Computed values

With LDA, we obtain for tetragonal TaPd₂Ni (space group I4/mmm) (remark: without LO-TO splitting) a maximum zone-center phonon frequency (no LO-TO splitting) of 252 cm^-1.
With PET-OMAD-S (machine-learned potential), we obtain for orthorhombic Sc₂AlN₃ (space group Cmc2₁) a softest optical mode frequency at q = 0 (negative if unstable) of 216.0 cm^-1.
With LDA, we obtain for AgY3As2Te2 (space group P-4m2) a theoretical VBM–CBM gap of 0.9 eV.
Calculations on NbNi2Al3 (space group P4/mmm) with r2SCAN yield a lattice parameter a of 2.860 Å, a lattice parameter c of 9.753 Å, a ρ of 6.063 g/cm³ and an average nearest-neighbor distance of 2.532 Å.